DFT results

Compound & Space group & Functional & Result \\
\hline
VW$_{4}$C$_{5}$ & P$\bar{6}$m2, No. 187 & PET-OMat-S (machine-learned potential) & G$_{H}$ 235.8 GPa; polycrystalline Young's modulus (Hill) 580.0 GPa; elastic modulus C$_{11}$ 657.5 GPa; elastic modulus C$_{12}$ 190.4 GPa; elastic modulus C$_{13}$ 169.7 GPa; elastic modulus C$_{33}$ 865.6 GPa \\
Sr$_{2}$GeSiN$_{4}$ & I$\bar{4}$, No. 82 & MACE-MPA-0+D3(BJ) (machine-learned potential) & G$_{H}$ 73.55 GPa; polycrystalline Young's modulus (Hill) 187.1 GPa; elastic modulus C$_{11}$ 303.7 GPa; elastic modulus C$_{12}$ 76.15 GPa; elastic modulus C$_{13}$ 96.46 GPa; elastic modulus C$_{33}$ 148.4 GPa \\
AuTiHf & P4/nmm, No. 129 & MACE-MPA-0 (machine-learned potential) & G$_{H}$ 46.73 GPa; polycrystalline Young's modulus (Hill) 126.0 GPa; elastic modulus C$_{11}$ 197.4 GPa; elastic modulus C$_{12}$ 90.11 GPa; elastic modulus C$_{13}$ 129.9 GPa; elastic modulus C$_{33}$ 149.5 GPa \\
InGa5Sb4As2 & P1 & PBEsol & G$_{H}$ 30.55 GPa; polycrystalline Young's modulus (Hill) 77.12 GPa; Poisson's ratio (Voigt–Reuss–Hill average) 0.262; empirically estimated Vickers hardness 4.613 GPa; polycrystalline longitudinal sound velocity 4.130 km s⁻¹; shear sound speed (polycrystalline) 2.345 km s⁻¹ \\
Sn$_{2}$GeSSe$_{5}$ & P3m1, No. 156 & rVV10 & G$_{H}$ 14.05 GPa; polycrystalline Young's modulus (Hill) 37.32 GPa; elastic modulus C$_{11}$ 87.86 GPa; elastic modulus C$_{12}$ 34.37 GPa; elastic modulus C$_{13}$ 24.68 GPa; elastic modulus C$_{33}$ 31.98 GPa \\
RuTaZr & I4mm, No. 107 & PET-OMat-S (machine-learned potential) & G$_{H}$ 81.05 GPa; polycrystalline Young's modulus (Hill) 211.5 GPa; elastic modulus C$_{11}$ 300.4 GPa; elastic modulus C$_{12}$ 132.5 GPa; elastic modulus C$_{13}$ 131.2 GPa; elastic modulus C$_{33}$ 243.1 GPa \\
Sn3AsO4F3 & R3 & PBEsol & G$_{H}$ 11.19 GPa; polycrystalline Young's modulus (Hill) 25.76 GPa; elastic modulus C$_{11}$ 21.95 GPa; elastic modulus C$_{12}$ 3.32 GPa; elastic modulus C$_{13}$ 4.93 GPa \\
CdAlLa$_{2}$ & P4/mmm, No. 123 & PET-OMat-S (machine-learned potential) & G$_{H}$ 25.00 GPa; polycrystalline Young's modulus (Hill) 63.40 GPa; elastic modulus C$_{11}$ 63.69 GPa; elastic modulus C$_{12}$ 33.27 GPa; elastic modulus C$_{13}$ 37.64 GPa; elastic modulus C$_{33}$ 65.60 GPa \\